Calculations on TaIrSi (space group F-43m) with AK13 yield an electron band mass of 0.27 m_e.
Calculations on RbCsMgCl4 (space group I4mm, tetragonal) with OFR2 yield an electron band mass of 0.41 m_e.
With r²SCAN, we obtain for Al5PAs3Sb (space group Imm2) (remark: doubtful) an electron band mass of 0.36 m_e.
With SCAN, we obtain for GaInS2 (space group R3m, rhombohedral) (remark: doubtful) an electron band mass of 0.38 m_e.
With r²SCAN, we obtain for Ti2Pt2GeSi (space group R3m, rhombohedral) an electron band mass of 0.57 m_e.
With TASK, we obtain for Mg2SeTe (space group R-3m, rhombohedral) an electron band mass of 0.30 m_e.
Calculations on Rb2LuScS4 (space group P-3m1, trigonal) with r2SCAN+D3(BJ) yield an electron band mass of 0.78 m_e.
With TASK, we obtain for Al3As2Sb (space group P63mc, hexagonal) an electron band mass of 0.33 m_e.
Calculations on Hf3S5Se (space group Cm) with HSE06+D3(BJ) (remark: doubtful) yield an electron band mass of 0.56 m_e.
Calculations on TiSi3C4 (space group Amm2, orthorhombic) with DFT-LDA (remark: doubtful) yield an electron band mass of 0.54 m_e.
Calculations on Cu2ZnBr4 (space group P-42m, tetragonal) with HISS yield an electron band mass of 0.28 m_e.
Calculations on LiLuC2O6 (space group R-3) with GGA-PBEsol yield an electron band mass of 1.01 m_e.
Calculations on Sc2InAl2N5 (space group R-3m, rhombohedral) with GGA-PBEsol yield an electron band mass of 0.41 m_e.
Calculations on MgGeAs2O8 (space group C2/m, monoclinic) with WC yield an electron band mass of 0.38 m_e.
Calculations on KCuCdS2 (space group Cmme, orthorhombic) with r²SCAN yield an electron band mass of 0.43 m_e.
With r²SCAN, we obtain for Li4Mg2ZnCdAs4 (space group I-42m, tetragonal) an electron band mass of 0.13 m_e.